Within HSE06 ΔSCF on r2SCAN+rVV10 geometries, a Hf atom (bonded to 9 N of the surface) of the adsorbed product of the step HfCl3* → HfCl2* + Cl* (earlier: HfCl4 dissociates at its bond to Cl) on beta-Si$_3$N$_4$ (0001) (clean surface) (coverage 0.67 per nm²) (remark: its lab check passed, but had no case like this; the surface is metastable, as it has a lower form; its calibration, in a metal, may not carry over; the product may have lower forms; less sure, as electrons probably drifted into a level that the hole pulls down; less sure for a transition metal in a compound) is found to have a core-level Hf 4f7/2 binding energy (from the vacuum level of the adsorbate-free surface, calibrated to one measured line) of 22.21 eV.
Within ωB97X-D3(BJ), gaseous OF2 (name: oxygen difluoride) is found to have a O-F distance (center to ligand) of 1.385 Å and a F-O-F angle of 104 degrees.
the chlorine adatom on AlN(10$\bar{1}$0) functionalized with one NH$_2$ group at each top-layer aluminum and one hydrogen atom at each top-layer nitrogen (coverage 1.08 per nm²) was studied in HSE06-D3//r2SCAN+rVV10 (remark: not checked against measurements), where its adsorption energy (negative if bound) equals -1.50 eV and its adsorption energy (against half a free Cl2 molecule) equals -0.19 eV.
An O atom (bonded to 1 In and 2 Ga; 3.85 Å from the defect) at interstitial H (charge +1; as a hydroxyl; nearest metals Ga at 2.2 Å, Ga at 2.5 Å, Ga at 2.7 Å, In at 2.8 Å and Ga at 3.3 Å) in amorphous In-Ga-Zn oxide (In:Ga:Zn = 2:2:1) was studied in DFT (r2SCAN) (remark: such values missed their lab check; a learned potential made the glass), where its quadrupole coupling C_Q of ¹⁷O equals 5.37 MHz and its field-gradient asymmetry η equals 0.43.
Within hybrid DFT (HSE06), the point defect Pd$_{Zn}$ in wurtzite ZnO (remark: less sure for a partly filled d or f shell; a charge may not be stable; the host's gap may be too narrow) is found to have a transition level above valence band (0/-1) of 2.44 eV and a transition level below conduction band (0/-1) of 0.10 eV.
Within r2SCAN+rVV10, Hf$_{0.5}$Zr$_{0.5}$O$_2$ (polar orthorhombic, No. 29) doped with Y and Ta on 12.5% and 12.5% of the cation sites respectively (stress-free, one quasi-random Hf12Zr12Y4Ta4O64 cell, uniform polarization reversal with oxygen crossing the cation planes, through Pbcm) is found to have a volume per cation site (at the transition state) of 33.13 Å³ and a theoretical band gap (at the transition state) of 4.0 eV.
CH3C(O)CHCCH2 adsorbed on Sc/Si-terminated ScSi(010) (axes c < a < b) was studied in RPBE//rev-vdW-DF2 (remark: the same calculation in rev-vdW-DF2 missed its lab check on binding energies; the program warned about an electronic state), where its harmonic free energy of adsorption at 10 Pa (200 °C) equals -1.06 eV, its harmonic free energy of adsorption at 10 Pa (300 °C) equals -0.75 eV and its harmonic free energy of adsorption at 10 Pa (400 °C) equals -0.45 eV.
Within one-shot HSE06 on r2SCAN+rVV10 orbitals and geometries, a free-standing (001) film of 8 cation layers cut from non-polar orthorhombic (Pbcn) Hf0.5Zr0.5O2 (indexed on a 5.0 × 5.7 × 5.2 Å cell, Hf and Zr in alternate planes, bare) (remark: not checked against measurements; the k-mesh can miss a band edge) is found to have an electron affinity (from the bulk band edge, mean of both faces) of 1.93 eV.